First-principles data

When gaseous Ni(OAc)2 (name: bis(acetato)nickel) is calculated with binary-encounter-Bethe (BEB) theory on G0W0 levels//ωB97X-D3(BJ) (remark: not checked against measurements; a ground state's spin is unsure), the total electron impact ionisation cross-section at 100 eV is 18.2 Å², the total electron impact ionisation cross-section at 200 eV is 16.0 Å², the total electron impact ionisation cross-section at 500 eV is 10.3 Å² and the total electron impact ionisation cross-section at 1000 eV is 6.54 Å².